| Compound | Space group | System | Functional | Remark | Result |
|---|---|---|---|---|---|
| CoGaGe (cobalt gallium germanide) | Pnma, #62 | (001)-plane biaxial strain: -2.25% | DFT-LDA | - | density of states within about 0.4 eV of the Fermi level 0.591 states/eV per atom |
| intermetallic Pt3AuSn8 | R-3, #148 | - | BEEF-vdW | - | density of states within about 0.4 eV of the Fermi level 0.494 states/eV per atom |
| NbPdSi | Pnma | +1% uniaxial strain along [100] | HISS | - | density of states within about 0.4 eV of the Fermi level 0.392 states/eV per atom; energy relative to the unstrained cell 0.957 meV/atom; uniaxial stress, positive in tension 2.017 GPa |
| SrMg2SnGe (strontium magnesium tin germanide) | I4mm, #107 | - | r2SCAN meta-GGA | doubtful: the average over energy may be far from the value at the Fermi level itself, and can even change the other way | density of states within about 0.4 eV of the Fermi level 0.306 states/eV per atom |
| VO2 | P21/c | - | revTPSS | - | density of states within about 0.4 eV of the Fermi level 0.366 states/eV per atom; spin polarisation near the Fermi level 98.92 %; largest spin moment on one atom 1.030 μB |
| Zr5BSn3 | P63/mcm, #193 | - | r2SCAN meta-GGA | - | density of states within about 0.4 eV of the Fermi level 0.549 states/eV per atom |
| C42H24N16S2 | P-1 | - | r2SCAN+D3(BJ) | - | density of states within about 0.4 eV of the Fermi level 0.065 states/eV per atom; shear modulus (Hill average) 5.83 GPa; Young's modulus (Hill average) 15.31 GPa; Poisson's ratio (Hill average) 0.314 |
| intermetallic AgMg5 | I4/mcm, #140 | - | HSE06 hybrid DFT | - | density of states within about 0.4 eV of the Fermi level 0.332 states/eV per atom |
| intermetallic LaAg2AlPb | I4mm, #107 | 50% unlike-species pairs, I4mm ordering | N12 | - | density of states within about 0.4 eV of the Fermi level 0.501 states/eV per atom |
| Y2MnS4 (yttrium manganese sulfide) | Cmc21, #36 | ISPIN = 1 | DFT (PBEsol) | - | density of states within about 0.4 eV of the Fermi level 0.642 states/eV per atom |
| trivanadium silicide | I-42m, #121 | - | HSE06 hybrid DFT | - | density of states within about 0.4 eV of the Fermi level 0.529 states/eV per atom |
| LaPt2Ge2 (lanthanum platinum germanide) | I4/mmm, #139 | using the UPt2Ge2 cell parameters | DFT (PBEsol) | - | density of states within about 0.4 eV of the Fermi level 0.670 states/eV per atom |